DFT results

Within r²SCAN, LaY2InN (P4/mmm, #123) is found to have an interband ε2 (3 eV) of 9.2 and an interband ε2 (5 eV) of 7.2.

Within r²SCAN, Pd2AuSn2 (P3m1, #156) is found to have a bulk modulus of 114 GPa.

Ni3Si (Fm-3m, #225) was studied in r²SCAN, where its nearest neighbours (Ni–Ni) equals 2.39 Å and its nearest neighbours (Ni–Si) equals 2.39 Å.

CaPdGa2Al (Imm2, #44) was studied in r²SCAN, where its states at the Fermi level equals 0.37 per eV per atom.